Simulation summary

Zr3N (R-3c), (11-20) surface, 14.0 Å film by HSEsol (remark: doubtful: it includes the strain energy of another functional's geometry) => surface energy σ 2.56 J/m2
vanadium zinc nitride V₂ZnN (R3̄m), (112̄0)-oriented surface, 4.3 Å slab by DFT-r2SCAN => surface energy σ 2.35 J/m2
YbGa intermetallic (Pm3̄m), (110)-oriented surface, 5.0 Å slab by PET-OMat-S (machine-learned potential) => surface energy σ 1.06 J/m2
ScRhAu2 (I4/mmm), (100) surface, 9.7 Å film by DFT-r2SCAN => surface energy σ 1.76 J/m2
Ti₆CrGa₅ intermetallic (Immm), (001)-oriented surface, 18.0 Å slab by DFT-HSE06 (remark: doubtful: it includes the strain energy of another functional's geometry) => surface energy σ 1.75 J/m2
gallium aluminum antimonide Ga₂AlSb₃ (Cmc2₁), (100)-oriented surface, 19.4 Å slab by DFT-r2SCAN => surface energy σ 0.49 J/m2
Hf2NbC3 (I4/mmm), (001) surface, 6.8 Å film by DFT-HSE06 (remark: doubtful: it includes the strain energy of another functional's geometry) => surface energy σ 1.85 J/m2
Au₂Cu intermetallic (Pnma), (100)-oriented surface, 8.3 Å slab by SevenNet-l3i5 (machine-learned potential) => surface energy σ 1.05 J/m2
TiTaMoRh intermetallic (F4̄3m), (110)-oriented surface, 6.6 Å slab by HSEsol+SOC (remark: doubtful: it includes the strain energy of another functional's geometry) => surface energy σ 3.12 J/m2
Ti₂CrIr intermetallic (Fm3̄m), (110)-oriented surface, 4.3 Å slab by DFT-PBEsol => surface energy σ 2.59 J/m2
Ba₂CaSeO₆ (110) surface (Fm3̄m), 5.8 Å slab by DFT-HSE06 => surface energy σ 1.19 J/m2
zirconium zinc nitride Zr₂ZnN (Cmcm), (001)-oriented surface, 8.8 Å slab by PET-MAD-S 1.6 (machine-learned potential) => surface energy σ 1.77 J/m2
RuPtNi₃Al₅ intermetallic (P4mm), (110)-oriented surface, 8.4 Å slab by HSE12 (remark: doubtful: it includes the strain energy of another functional's geometry) => surface energy σ 1.82 J/m2
Sc3RuPt2 (P4/mmm), (110) surface, 7.0 Å film by DFT-HSE06 (remark: doubtful: it includes the strain energy of another functional's geometry) => surface energy σ 1.72 J/m2
cadmium tin oxide Cd₂SnO₄ (C2/m), (110)-oriented surface, 12.5 Å slab by HISS+SOC (remark: doubtful: it includes the strain energy of another functional's geometry) => surface energy σ 0.57 J/m2
ZrRuSb (F-43m), (110) surface, 6.6 Å film by DFT-PBEsol => surface energy σ 1.60 J/m2